Within r²SCAN, Sb substituting for Cu at the Σ5 (310)[001] symmetric tilt grain boundary in fcc Cu (one Sb atom per 0.20 nm² of boundary, pulled along its normal at 0 K with the lateral lattice held, 40-site bicrystal 3.6 Å across at its narrowest with boundaries 12 Å apart) is found to have a mean lateral stress (at the highest normal stress, tension positive) of 8.7 GPa and a shear stress on the boundary plane (at the highest normal stress) of 0.0 GPa.